Simulation summary

amorphous Ga-Zn oxide (Ga:Zn = 5:1), Ga atom (bonded to 5 O; to 4 O without the defect; 2.45 Å from the defect) at interstitial H (charge -1; as a hydroxyl; nearest metals Ga at 2.4 Å, Ga at 2.5 Å, Ga at 2.9 Å, Ga at 3.0 Å and Ga at 3.2 Å) by HSE06 on r²SCAN geometries (remark: such values missed their lab check; a learned potential made the glass; metals trap two of the electrons; includes a lasting rearrangement of the glass) → quadrupole coupling C_Q of ⁷¹Ga -7.4 MHz
amorphous In-Ga-O with In:Ga = 2:1, Ga atom (bonded to 4 O at 1.82 to 1.89 Å), defect-free, quenched sample 7 by r2SCAN (remark: such values missed their lab check; a learned potential made the glass) → quadrupole coupling C_Q of ⁷¹Ga 14.3 MHz, field-gradient asymmetry η 0.86
amorphous In-Ga-Zn oxide (In:Ga:Zn = 2:1:3), Ga atom (with a share of the trapped electrons; neighbours O at 1.91, 1.92 and 1.99 Å; nearest metal Zn at 2.59 Å; 1.39 Å from the defect) at an O vacancy (charge 0; the missing O was bonded to 1 Ga and 2 Zn; nearest metals Ga at 1.4 Å, Zn at 1.5 Å, Zn at 2.1 Å, Zn at 3.1 Å and In at 3.5 Å) by HSE06 on r²SCAN geometries (remark: such values missed their lab check; a learned potential made the glass) → quadrupole coupling C_Q of ⁷¹Ga -24.2 MHz, field-gradient asymmetry η 0.69
amorphous In-Ga-Zn oxide (In:Ga:Zn = 3:1:1), Ga atom (bonded to 5 O; 3.28 Å from the defect) at an O vacancy holding one H (charge +1; as H on metal; the missing O was bonded to 3 In; nearest metals In at 2.0 Å, In at 2.1 Å, In at 2.3 Å, Zn at 2.8 Å and Ga at 3.3 Å) by r2SCAN (remark: such values missed their lab check; a learned potential made the glass; includes a lasting rearrangement of the glass) → quadrupole coupling C_Q of ⁷¹Ga -9.9 MHz, field-gradient asymmetry η 0.75
amorphous Ga-Zn-O with Ga:Zn = 1:1, Ga atom (bonded to 4 O; 2.53 Å from the defect) at interstitial H (charge +1; as a hydroxyl; nearest metals Ga at 2.4 Å, Ga at 2.5 Å, Ga at 2.6 Å, Zn at 2.9 Å and Zn at 3.1 Å) by r2SCAN (remark: such values missed their lab check; a learned potential made the glass; includes a lasting rearrangement of the glass) → quadrupole coupling C_Q of ⁷¹Ga -20.9 MHz, field-gradient asymmetry η 0.84
amorphous In-Ga-O with In:Ga = 1:5, Ga atom (bonded to 5 O; 2.53 Å from the defect) at an O vacancy (charge 0; the missing O was bonded to 1 In and 2 Ga; nearest metals In at 1.4 Å, Ga at 1.5 Å, Ga at 2.5 Å, In at 3.4 Å and Ga at 3.6 Å) by r2SCAN (remark: such values missed their lab check; a learned potential made the glass) → quadrupole coupling C_Q of ⁷¹Ga -24.3 MHz, field-gradient asymmetry η 0.77
amorphous Ga-Zn-O with Ga:Zn = 2:1, Ga atom (neighbours O at 1.79, 1.84, 1.88 and 1.90 Å; nearest metal Zn at 2.89 Å; 2.29 Å from the defect) at interstitial H (charge +1; as a hydroxyl; nearest metals Ga at 2.3 Å, Zn at 2.4 Å, Ga at 2.5 Å, Ga at 2.5 Å and Zn at 2.6 Å) by r2SCAN (remark: such values missed their lab check; a learned potential made the glass; the sign means little, as η is near 1) → quadrupole coupling C_Q of ⁷¹Ga 15.8 MHz, field-gradient asymmetry η 0.91
Ga<sub>2</sub>O<sub>3</sub> in the amorphous state, Ga atom (bonded to 4 O; 2.60 Å from the defect) at an O vacancy holding two H (charge 0; as two H on metals; the missing O was bonded to 3 Ga; nearest metals Ga at 1.9 Å, Ga at 2.2 Å, Ga at 2.6 Å, Ga at 2.7 Å and Ga at 2.9 Å) by LAK on r²SCAN geometries (remark: such values missed their lab check; a learned potential made the glass; the sign means little, as η is near 1) → quadrupole coupling C_Q of ⁷¹Ga 30.9 MHz
amorphous Ga-Zn-O with Ga:Zn = 1:5, Ga atom (bonded to 4 O; 3.07 Å from the defect) at an O vacancy with one H 2.6 Å away (charge -1; as H on metal; the missing O was bonded to 1 Ga and 2 Zn; the metals nearest to the vacant site are Zn at 1.4 Å, Zn at 1.5 Å, Zn at 1.8 Å, Ga at 2.5 Å and Zn at 2.9 Å) by HSE06 on r²SCAN geometries (remark: such values missed their lab check; a learned potential made the glass; it may ionize in a larger cell; metals trap two of the electrons, and in HSE06 such forms are almost never as stable as charge +1) → quadrupole coupling C_Q of ⁷¹Ga 9.8 MHz
amorphous In-Ga-O with In:Ga = 1:1, Ga atom (bonded to 4 O and 1 H; to 5 O without the defect; 2.07 Å from the defect) at an O vacancy holding one H (charge +1; as H on metal; the missing O was bonded to 2 In and 2 Ga; nearest metals Ga at 2.1 Å, In at 2.2 Å, Ga at 2.4 Å, In at 2.9 Å and In at 3.4 Å) by LAK on r²SCAN geometries (remark: such values missed their lab check; a learned potential made the glass; the structure isn't a minimum in HSE06) → quadrupole coupling C_Q of ⁷¹Ga 17.6 MHz
InGaZnO<sub>4</sub> in the amorphous state, Ga atom (bonded to 4 O; 2.45 Å from the defect) at interstitial H (charge +1; as a hydroxyl; nearest metals Ga at 2.5 Å, Ga at 2.5 Å, In at 2.8 Å, In at 2.8 Å and Ga at 3.2 Å) by r2SCAN (remark: such values missed their lab check; a learned potential made the glass; includes a lasting rearrangement of the glass) → quadrupole coupling C_Q of ⁷¹Ga -25.0 MHz, field-gradient asymmetry η 0.83
amorphous In-Ga-Zn oxide (In:Ga:Zn = 1:2:1), Ga atom (bonded to 4 O at 1.83 to 1.87 Å), defect-free, quenched sample 8 by r2SCAN (remark: such values missed their lab check; a learned potential made the glass) → quadrupole coupling C_Q of ⁷¹Ga 12.2 MHz, field-gradient asymmetry η 0.44
amorphous InGaZnO_x (In/Ga/Zn molar ratio 2/3/1), Ga atom (bonded to 4 O; 3.58 Å from the defect) at an O vacancy (charge 0; the missing O was bonded to 2 In and 2 Ga; nearest metals Ga at 1.7 Å, In at 1.9 Å, Ga at 2.6 Å, In at 2.7 Å and Ga at 3.6 Å) by HSE06 on r²SCAN geometries (remark: such values missed their lab check; a learned potential made the glass) → quadrupole coupling C_Q of ⁷¹Ga 8.8 MHz
amorphous InGaZnO_x (In/Ga/Zn molar ratio 3/1/2), Ga atom (bonded to 4 O; 3.54 Å from the defect) at an O vacancy holding two H (charge +2; as one H on metal and a hydroxyl; the missing O was bonded to 4 In; nearest metals In at 2.1 Å, In at 2.3 Å, In at 2.3 Å, In at 2.6 Å and Ga at 3.5 Å) by HSE06 on r²SCAN geometries (remark: such values missed their lab check; a learned potential made the glass) → quadrupole coupling C_Q of ⁷¹Ga 24.8 MHz
amorphous In-Ga-Zn oxide (In:Ga:Zn = 1:4:1), Ga atom (bonded to 6 O; 3.65 Å from the defect) at interstitial H (charge +1; as a hydroxyl; nearest metals Ga at 2.5 Å, Ga at 2.5 Å, Ga at 2.8 Å, Ga at 2.8 Å and In at 3.0 Å) by LAK on r²SCAN geometries (remark: such values missed their lab check; a learned potential made the glass; the sign means little, as η is near 1) → quadrupole coupling C_Q of ⁷¹Ga -23.5 MHz
amorphous InGaZnO_x (In/Ga/Zn molar ratio 1/3/6), Ga atom (bonded to 4 O at 1.83 to 1.87 Å), defect-free, quenched sample 8 by r2SCAN (remark: such values missed their lab check; a learned potential made the glass) → quadrupole coupling C_Q of ⁷¹Ga 14.0 MHz, field-gradient asymmetry η 0.17
amorphous In-Ga-O with In:Ga = 1:2, Ga atom (bonded to 5 O; to 4 O without the defect; 2.63 Å from the defect) at an O vacancy (charge +2; the missing O was bonded to 3 Ga; nearest metals Ga at 1.9 Å, Ga at 2.2 Å, Ga at 2.6 Å, In at 2.8 Å and Ga at 3.1 Å) by r2SCAN (remark: such values missed their lab check; a learned potential made the glass; includes a lasting rearrangement of the glass; the sign means little, as η is near 1) → quadrupole coupling C_Q of ⁷¹Ga 16.1 MHz, field-gradient asymmetry η 0.92
amorphous InGaZnO_x (In/Ga/Zn molar ratio 4/1/1), Ga atom (bonded to 4 O; 3.96 Å from the defect) at an O vacancy (charge 0; the missing O was bonded to 3 In; nearest metals In at 1.5 Å, In at 2.3 Å, In at 2.8 Å, In at 3.8 Å and In at 3.9 Å) by LAK on r²SCAN geometries (remark: such values missed their lab check; a learned potential made the glass; includes a lasting rearrangement of the glass) → quadrupole coupling C_Q of ⁷¹Ga -16.4 MHz
amorphous InGaZnO_x (In/Ga/Zn molar ratio 3/2/1), Ga atom (neighbours O at 1.82, 1.88 and 1.94 Å; H at 1.52 Å; nearest metal Zn at 2.77 Å; 1.52 Å from the defect) at an O vacancy holding one H (charge -1; as H on metal; the missing O was bonded to 1 In, 1 Ga and 1 Zn; nearest metals In at 1.7 Å, Ga at 1.8 Å, Ga at 2.7 Å, Ga at 3.1 Å and In at 3.7 Å) by r2SCAN (remark: such values missed their lab check; a learned potential made the glass; metals trap two of the electrons, and in HSE06 such forms are almost never as stable as charge +1; includes a lasting rearrangement of the glass) → quadrupole coupling C_Q of ⁷¹Ga -37.8 MHz, field-gradient asymmetry η 0.75
amorphous Ga-Zn-O with Ga:Zn = 1:2, Ga atom (bonded to 4 O; 3.61 Å from the defect) at interstitial H (charge -1; as H on metal; nearest metals Zn at 1.7 Å, Zn at 1.8 Å, Zn at 1.9 Å, Zn at 2.6 Å and Zn at 3.3 Å) by r2SCAN (remark: such values missed their lab check; a learned potential made the glass; usually not the lowest form at this charge) → quadrupole coupling C_Q of ⁷¹Ga -3.9 MHz, field-gradient asymmetry η 0.85